formula & system & theory & d$_{TS}$(Ru–H) of the bond formed in the reaction [Å] & d$_{TS}$(Ru–O) of the bond cleaved in the reaction [Å] & lower bound on the imaginary frequency of the transition state [1/cm] & zero-point vibrational energy (ZPVE) correction to the transition-state energy vs separated reactants [eV] \\
\hline
TiN(111), with a full layer of O in the places of the next N, and H on one O in three, carrying the product of Ru(chd)(CO)3 → Ru(chd)(CO)2* + CO & reaction Ru(chd)(CO)2* + H2 → Ru(chd)(CO)2(H2) (which leaves the surface), 0.93 nm² cell & r2SCAN+rVV10 & 2.72 & 3.57 & 139 & 0.08 \\